Calculated properties

rutile GeO2 [P42/mnm], Zn on Ge's site, net spin 1 μB at charge -1 and 0 μB at charge -2
functional: DD-r²SCAN
transition level above valence band (-1/-2): 1.46 eV
transition level below conduction band (-1/-2): 3.54 eV

reaction Ni(tmeda)Cl2(g) + 2/3 NH3(g) → Ni(s) + tmeda(g) + 1/3 N2(g) + 2 HCl(g), tmeda: tetramethylethylenediamine
functional: r²SCAN+rVV10//rev-vdW-DF2
remark: this method missed its lab check, putting depositions too far uphill
electronic reaction energy: 2.07 eV
reaction free energy with each gas at 1 bar (200 °C): 0.51 eV
reaction free energy with each gas at 1 bar (300 °C): 0.25 eV
reaction free energy with each gas at 1 bar (400 °C): -0.01 eV

amorphous HfO$_{2}$ surface carrying 6.7 × 10¹⁴ OH/cm², band of the bend of OH bonded to two Hf (the 2nd highest in wavenumber of 6 such; 2 modes per cell), cell area 1.2 nm²
functional: GGA-PBEsol
remark: such values missed their lab check in r2SCAN+rVV10; one small patch, and a learned potential made the glass
harmonic wavenumber (intensity-weighted mean): 950 cm-1

Ge dangling bond (backed by two Ge and one O) with added O near the interface of GeO2 on Ge(001), in the germanium, 0.8 Å away from interface 1
functional: HSE
remark: one site in one model; the site was built around H, so may be tight; a lower structure may be missing; the passivant also bonds to other atoms; its depth differs with its charge; not checked against measurements
binding energy (positive if bound) relative to a free O atom (charge -1 before and after): 4.92 eV
binding energy (positive if bound) relative to a free O atom (Fermi level at mid-gap of Ge): 4.92 eV
binding energy (positive if bound) relative to a free O atom (Fermi level at the CBM of Ge): 4.92 eV

interstitial Si near the interface of Si4O5N2 on Si(001), 0.3 Å into amorphous Si$_{4}$O$_{5}$N$_{2}$ from interface 1, bonded to 1 N + 3 Si at charge +2 and to 1 O + 2 Si at charge -2
functional: HSE
remark: one site in one model; the defect moves or rebonds away from this site
net spin moment (charge state +1): 1 μB
length of the Si atom's shortest bond, to H (charge state +1): 1.534 Å
intrinsic atomic orbital (IAO) charge of the Si atom (charge state +1): 0.49 e
largest Hirshfeld spin of one atom, on Si (charge state +1): 0.43 μB

fluorine-passivated Si(100)-2×1 surface with a single F on every dimer atom, Zr atom (bonded to 4 N, and to F of the surface) of intact adsorbed Zr(NMe2)4, surface coverage 0.85 nm⁻²
functional: PBEsol ΔSCF on r²SCAN+rVV10 geometries
remark: its lab check passed, but had no case like this; its calibration, in a metal, may not carry over; at best metastable, as a reacted form is lower; less sure for a transition metal in a compound
core-level Zr 3d5/2 binding energy (from the vacuum level of the adsorbate-free surface, calibrated to one measured line): 186.11 eV

reaction MoO2(acac)2* → MoO2(CH3C(O)CHC(CH2)O)(acac)* + H* on Mo(321) precovered with 5.4 CH3 per nm², 1.67 nm² cell, acac: acetylacetonate
functional: harmonic transition-state theory on RPBE//rev-vdW-DF2
remark: a stray imaginary mode, so a lower structure may lie near; the layer rearranges into a higher form than its reference, and a lower one may exist; the search may have missed a lower arrangement of the layer; may be too fast, as any rise to the separated fragments isn't counted
log10 of the reaction probability per collision from the gas (300 °C, if the layer doesn't block it): -13.3

ordered PbZr$_{0.5}$Ti$_{0.5}$O$_{3}$ [R3m], Ag at an interstitial site (Ag$_\text{i}$)
functional: r²SCAN
remark: this charge state isn't settled
Bader charge of the Ag atom (defect charge +6): 1.07 e
Bader charge of the Ag atom (defect charge +5): 1.06 e
Bader charge of the Ag atom (defect charge +3): 1.03 e
Bader charge of the Ag atom (defect charge +2): 0.75 e
Bader charge of the Ag atom (defect charge +1): 0.46 e
Bader charge of the Ag atom (defect charge -1): -0.07 e

heavily tin-doped InAlP$_{2}$ (P-4m2) with 12.5% aluminum-site substitution (1.4×10²¹ cm⁻³), long-range-ordered alloy, regularly spaced neutral dopants, constrained to the pristine r2SCAN cell, no SO coupling
functional: LAK on r²SCAN geometries
remark: not checked against measurements
band velocity relative to the undoped band's (corrected for the array's band folding, conduction band, at the level that one electron per dopant would reach): 0.99
spectral weight kept by the unfolded band (conduction band, at the level that one electron per dopant would reach): 76 %
share of the band on Sn (conduction band, at the level that one electron per dopant would reach): 14 %
share of the band on the replaced atom before doping (conduction band, at the level that one electron per dopant would reach): 2.8 %

Ir in place of one Si atom 0.4 Å below the Si-terminated TaSi2(10-12) surface
functional: RPBE on rescaled rev-vdW-DF2 geometries
remark: the same calculation in rev-vdW-DF2 missed its lab check on pure metals
substitution energy (Ir taken from solid Ir, Si returned to solid Si): 0.83 eV
segregation energy (from the like site 4.2 Å deep, negative if this site is favored): -0.33 eV

gaseous TaEt, name: ethyltantalum
functional: G0W0@ωB97X-D3(BJ)//ωB97X-D3(BJ)
remark: not checked against measurements
binding energy of occupied level 1 (counted from the highest, with levels of like energy grouped): 6.4 eV
binding energy of occupied level 2 (counted from the highest, with levels of like energy grouped): 7.0 eV
binding energy of occupied level 3 (counted from the highest, with levels of like energy grouped): 7.5 eV
binding energy of occupied level 4 (counted from the highest, with levels of like energy grouped): 9.9 eV
binding energy of occupied level 5 (counted from the highest, with levels of like energy grouped): 12.7 eV
binding energy of occupied level 6 (counted from the highest, with levels of like energy grouped): 13.1 eV

CoSi [P2$_{1}$3], freestanding 0.62 nm (110) film, 12-layer slab, both surfaces Si-terminated, cut 0.58 Å above the underlying Co/Si layer, 3.7 O atoms/nm² ordered on the upper surface only, T = 300 K, transport along [001], atomic-sphere projection
functional: r²SCAN
remark: magnetic here, unlike the bulk, perhaps spuriously; functionals differ widely on its moments
share of the ballistic conductance (layer 6 from the top, Si): 0.9 %
share of the ballistic conductance (layer 7 from the top, Si): 1.3 %
share of the ballistic conductance (layer 8 from the top, Co/Si): 9.8 %
share of the ballistic conductance (layer 9 from the top, Co): 10.4 %
share of the ballistic conductance (layer 10 from the top, Co): 7.0 %
share of the ballistic conductance (layer 11 from the top, Co/Si): 18.7 %

hydroxylated α-cristobalite SiO$_{2}$(101) (single silanols, 4.9 OH/nm²), loss peak (mostly the O-H stretch of weakly hydrogen-bonded OH bonded to B) in the infrared difference spectrum (after less before, reacting groups only, field normal to the surface, 20 cm-1 line width) of the step B-O-H* + HfCl4 → B-O-HfCl3* + HCl (earlier: BCl3 binds at O-H and loses Cl as HCl, then H2O replaces the grafted group's Cl with OH, releasing HCl (twice)), cell area 1.6 nm²
functional: r²SCAN+rVV10
remark: not checked against measurements; the product may have lower forms
infrared intensity lost (per cell, as that of one line of the same height): 37 km/mol

zinc-blende GaAs [F-43m], C on As's site next to interstitial Li, charge 0, C3v symmetry, local vibrational mode: the highest of 4, mainly a stretch of Ga-C
functional: r²SCAN
harmonic wavenumber: 543 cm-1
harmonic wavenumber (64-site cell, one k-point): 554 cm-1
harmonic wavenumber (⁶Li in place of ⁷Li at the defect's Li): 544 cm-1
harmonic wavenumber (¹³C in place of ¹²C at the defect's C): 523 cm-1

2H-WSe2 [P63/mmc], O on Se's site next to P on Se's site, 2H polytype, at the measured lattice, charge 0, C1 symmetry
functional: r²SCAN
mean distance from O to 3 W neighbours (for the defect's O): 2.064 Å
mean distance from P to 3 W neighbours (for the defect's P): 2.412 Å
net spin moment: 1 μB

clean (0001) surface of β-Si$_{3}$N$_{4}$, surface Si atom (bonded to 3 N, and to C of the adsorbate; 0.3 Å below the adsorbate-free surface's top heavy atom) beside reacted hexafluoroacetylacetone (enol) (split into C5HF6O2 (on N and Si) and H (on N)), surface coverage 0.67 nm⁻²
functional: PBEsol ΔSCF on r²SCAN+rVV10 geometries
remark: its lab check passed, but had no case like this; the surface is metastable, as it has a lower form; other products may be lower
core-level Si 2p3/2 binding energy (from the vacuum level of the adsorbate-free surface, calibrated to one measured line): 107.06 eV
core-level Si 2p3/2 binding-energy shift (relative to the substrate's own line): 0.34 eV

interstitial O in amorphous In-Ga oxide (In:Ga = 2:1), at a site where it rests at charge 0 as a peroxide ion, with O bonded to Ga at 1.92 Å, In at 2.18 Å, and O bonded to In at 2.15 Å, In at 2.26 Å
functional: HISS
remark: a learned potential made the glass; not checked against measurements, and a related check on crystals missed; a single hole may be bound too weakly; one site in one model
effective correlation energy U: -1.03 eV

H$_{2}$SO$_{4}$-assisted hydrolysis of the Si–N bond in the silicon nitride cluster model Si(OH)$_{3}$-NH$_{2}$ in aqueous solution, 3 additional explicit water molecules, 1 M preassociated etchant, associative pathway
functional: ωB97M-V/C-PCM//B3LYP-D4
remark: this method missed its lab check
Gibbs energy of the reactant complex relative to the separated reactants (25 °C): -36.1 kJ/mol

the aqueous cleavage of the Sn-O bond of Sn(OH)3-OSn(OH)3 (a cluster model of SnO2) by acid hydrolysis with H3O⁺, 6 further explicit waters, etchant at 1 mol/L, hydrolysis
functional: r²SCAN-D4/SMD//B3LYP-D4
remark: this method missed its lab check; includes the metal's uptake of water; the metal may hold too few waters; forms with a further bridge, which can be much lower, were left out
Gibbs energy of the reactant complex relative to the separated reactants (25 °C): -140.3 kJ/mol
Gibbs energy of the transition state relative to the separated reactants (Sn-O breaks and 2 H transfers, 25 °C): -89.9 kJ/mol
Gibbs energy of the product complex relative to the separated reactants (25 °C): -113.6 kJ/mol

amorphous mixed oxide of indium, gallium and zinc in the atomic proportions 3:2:1, H atom (of a hydroxyl; nearest O at 1.021 and 1.60 Å; its O has Ga at 2.05 Å (which has 5 O), In at 2.25 Å (3 O), In at 2.28 Å (6 O)) at interstitial H (charge -1; as a hydroxyl; nearest metals Ga at 2.3 Å, Ga at 2.5 Å, In at 2.6 Å, In at 3.1 Å and In at 3.2 Å)
functional: LAK on r²SCAN geometries
remark: such values missed their lab check, which had only other elements; a learned potential made the glass; metals trap two of the electrons, and in HSE06 such forms are almost never as stable as charge +1; includes a lasting rearrangement of the glass
quadrupole coupling C_Q of ²H: 0.154 MHz
field-gradient asymmetry η: 0.09

P vacancy decorated with F near the interface of a pseudomorphic In$_{0.5}$Ga$_{0.5}$As layer on InP(001), distance from interface 1 into the InP: 2.3 Å
functional: HISS
remark: one site in one model; includes a wider rearrangement of the stack; its depth differs with its charge; not checked against measurements
binding energy (positive if bound) relative to a free F atom (charge -1 before and after): 4.48 eV

zircon-type ZrSiO$_{4}$, Al–N defect pair (AlSi–NO), charge +3, spin 1/2, about C1 symmetry, nucleus: Al with 4 O at 1.70 to 1.81 Å, part of the defect, 2.94 Å from the atom with the most spin
functional: HSE
remark: the isotropic part lacks core polarization
isotropic ²⁷Al hyperfine coupling a: -0.53 MHz
axial ²⁷Al hyperfine coupling b (A∥ = a + 2b): 0.68 MHz

TiN [Fm-3m], (553) surface, unreconstructed, vicinal to Ti-ended (111), second lowest-energy edge termination in PBEsol at midway chemical potentials, whose least coordinated atom is Ti with 2 neighbours, with 0.33 fewer N atoms per period than the crystal and its terraces would have
functional: RPBE on rescaled PBEsol geometries
remark: not checked against measurements
surface energy (chemical potentials midway between the pure elements' limits): 3.4 J/m²

SiH2I2 adsorbed on Ru/Si-terminated CsCl-type RuSi(110) precovered with 2.1 tmm per nm², 0.97 nm² cell, tmm: trimethylenemethane
functional: rev-vdW-DF2
remark: the surface itself rearranges; the layer rearranges into a higher form than its reference, and a lower one may exist; it may split as it lands
shortest bond from adsorbate Si to surface Ru: 2.39 Å
shortest bond from adsorbate H to surface Ru: 1.67 Å
I-Si bond length within the adsorbate: 2.54 Å
longest Si-H bond length within the adsorbate: 1.79 Å

short-circuited W(111)/wurtzite Al$_{0.86}$B$_{0.14}$N(0001)/W(111) capacitor, 8 cation planes thick, ordered alloy with zigzag chains of the rarer cation, bcc W strained to fit the film, abrupt single-domain model, planes counted from the interface that the polarization points away from
functional: r²SCAN+rVV10
remark: not checked against measurements
density of states at the Fermi level in cation plane 7: 0.0041 per eV per cation
density of states at the Fermi level in cation plane 8: 0.033 per eV per cation

the gas-phase protolysis WOCl2I2 + HI → WOClI3 + HCl
functional: ωB97X-D3(BJ)
W-I distance (new bond in the first product): 2.63 Å
W-I Mayer bond order (new bond in the first product): 1.11
Hirshfeld charge on the W in the first product: 0.53 e
H-Cl distance (new bond in the second product): 1.28 Å
H-Cl Mayer bond order (new bond in the second product): 0.99

thermal MoSi$_{2}$ ALD (Mo(C$_{6}$H$_{6}$)$_{2}$ → Si$_{2}$H$_{6}$) on the Si-terminated (10-11) face of hexagonal-phase MoSi$_{2}$, doses: 10 Pa for 2 s then 100 Pa for 10 s, with 5 s purges
functional: a mean-field microkinetic model on rev-vdW-DF2 (worse than guessing on published processes)
remark: this model missed its lab check; the model has no sink for the precursor's carbon, so any that stays limits growth; no growth of MoSi2; that may be false, as this functional puts deposition too far uphill; the lack of growth may be false, as a ligand can't leave in the model
net Mo growth per cycle (100 °C): 0.00 atoms/nm²
net Si growth per cycle (100 °C): 0.00 atoms/nm²

gas-phase oxygen transfer Ir(acac)(cod) + N2O → IrO(acac)(cod) + N2, acac: acetylacetonate, cod: 1,5-cyclooctadiene
functional: ωB97X-D3(BJ)
remark: spin-contaminated
activation entropy at 298 K and 1 bar (from separated reactants, singlet path): -146.7 J/(mol K)
zero-point contribution to the activation enthalpy (from separated reactants, singlet path): -6.1 kJ/mol

cubic Y2O3 [Ia-3], Si on Y's site, charge +2, spin 1/2, on the Y site with 6 O at a mean 2.28 Å, about C1 symmetry, nucleus: O with 1 Si at 1.68 Å and 3 Y at 2.53 to 2.79 Å, 2.92 Å from the atom with the most spin
functional: HSE
isotropic ¹⁷O hyperfine coupling a: -2.74 MHz
axial ¹⁷O hyperfine coupling b (A∥ = a + 2b): -5.02 MHz
quadrupole coupling eQVzz/h of ¹⁷O: -4.03 MHz
field-gradient asymmetry η: 0.51
net spin on the atom (in its Voronoi cell): 0.026 electrons
net s spin on the atom (in its PAW sphere): 0.001 electrons

monoclinic ZrO$_{2}$(010) sandwiched between TiN(001) electrodes with an excess of 5.5 O atoms/nm², O atom (bonded to 1 B at 1.35 Å, 1 Zr at 1.97 Å and 1 Ti at 2.13 Å; bonded to the added B; 1.7 Å into the monoclinic ZrO2(010) from the electrode's outer plane) at interstitial B (1.2 Å outside the electrode's outer plane) in a stack
functional: LAK ΔSCF on r²SCAN geometries
remark: atoms' shifts narrowly missed their lab check; one small model of the interface; includes a wider rearrangement of the stack; the shift's zero is unsure by a few tenths of an eV
core-level O 1s binding-energy shift (relative to the mean line 3 to 5.5 Å from the metal in the monoclinic ZrO2(010) without the defect): 1.26 eV

V_O–H complex near the a-La$_{2}$O$_{3}$/a-HfO$_{2}$ interface, 0.5 Å into the a-HfO$_{2}$ from interface 1
functional: TASK
remark: one site in one model; the same calculation in HSE06 missed its lab check
transition level above valence band of amorphous La2O3 (+1/-1): 3.69 eV

ZnO [P63mc], Zn vacancy at the threading edge (a-type) dislocation, Burgers vector 1/3⟨11-20⟩, line along [0001], glide plane (1-100), core structure: 8 ring, one defect per 10.4 Å of line
functional: HSE06 on r²SCAN geometries
remark: the same calculation in r2SCAN missed its lab check in Si; the core shifts or is rebuilt, so it depends on the defects' spacing
binding energy to the dislocation (positive if they attract, Fermi level at mid-gap, charge -1 at the core and -2 in the bulk): 2.47 eV
binding energy to the dislocation (positive if they attract, charge 0): 2.71 eV
binding energy to the dislocation (positive if they attract, charge -1): 2.83 eV
binding energy to the dislocation (positive if they attract, charge -2): 2.18 eV